{"formula": "orthorhombic InB7N8", "sg": "Amm2", "xc": "rev-vdW-DF2", "energy of formation [eV/atom]": -0.8}
{"formula": "orthorhombic ordered Mg0.5Hg0.5S0.25Te0.75", "sg": "Pmm2", "xc": "DFT (PBEsol)", "energy of formation [eV/atom]": -0.5}
{"formula": "rhombohedral AlGaO3", "sg": "R3m", "xc": "SevenNet-0 (machine-learned potential)", "energy of formation [eV/atom]": -2.4}
{"formula": "trigonal TiSiC2", "sg": "P3m1", "xc": "r2SCAN meta-GGA", "remark": "doubtful: it includes the strain energy of another functional's geometry", "energy of formation [eV/atom]": -0.3}